crystal & space group & case & method & remark & work function [eV] \\
\hline
(010) iridium(III) sulfide surface & Pbcn, No. 60 & t$_{film}$ = 6.0 Å & r²SCAN & doubtful & 5.41 \\
TaSn3S2Se6 & P2/m & sheet, 1 layer & HSE06+D3(BJ) & doubtful & 5.41 \\
Pt$_{2}$Pd$_{2}$Sn & - & thin (100)-oriented layer, film thickness ca. 9 Å, Miller indices {100} in the underlying tetragonal lattice, Co substitution at the outermost Pd positions & r²SCAN & - & 4.65 \\
CoPt8 & I4/mmm & (110) surface, 17.5 Å film & PBEsol & - & 5.68 \\
LuAgSn & - & thin (10$\bar{1}$0)-oriented layer, thickness ~8 Å, Au replacing the outermost Ag atoms & r²SCAN & - & 4.76 \\
Ca$_{3}$Mg$_{4}$Y$_{2}$ & - & thin (0001)-oriented layer, approximately 10 Å thick, indexed in the ordered unit cell, with Sr on the outermost Ca sites & SCAN+rVV10 & - & 2.29 \\
Ti2Pt3 & Cmcm & (010) surface, 9.5 Å film & vdW-DF3-opt2 & - & 4.84 \\
(010) W$_{3}$Mo$_{2}$Ni surface & Amm2, No. 38 & t$_{film}$ = 9.7 Å & HISS & - & 4.15 \\
(001) InAl$_{8}$ surface & I4/mmm, No. 139 & t$_{film}$ = 8.0 Å & vdW-DF2 & - & 4.04 \\
(101) HfPd$_{4}$Zn$_{5}$ surface & P4/mmm, No. 123 & t$_{film}$ = 6.0 Å & PBEsol & - & 4.37 \\
(101) Ta$_{4}$Rh$_{5}$In surface & P4/mmm, No. 123 & t$_{film}$ = 8.5 Å & r2SCAN+SOC & - & 4.15 \\
(001) LaIrAl$_{2}$ surface & Cmcm, No. 63 & t$_{film}$ = 14.6 Å & r²SCAN & - & 3.82 \\